First-principles data

r²SCAN+rVV10 gives C16H8O8Th in C2/c an electron mass (at 9° from the normal to the bc plane) of 0.93 m_e, an electron mass (along b) of 1.7 m_e and an electron mass (at 9° from c) of 2.8 m_e.

DFT (r2SCAN) gives Li3YSc2Se6 in C2/m an electron mass (along b) of 0.51 m_e, an electron mass (at 9° from a) of 0.55 m_e and an electron mass (at 9° from the normal to the ab plane) of 0.78 m_e.

r²SCAN+rVV10 predicts that LaY2ScS6 in R3 has an electron mass (in the ab plane) of 1.4 m_e and an electron mass (along c) of 3.6 m_e.

r²SCAN+rVV10 predicts that BaCuInSe3 in Cmcm has an electron mass (along b) of 0.13 m_e, an electron mass (along a) of 0.15 m_e and an electron mass (along c) of 0.21 m_e.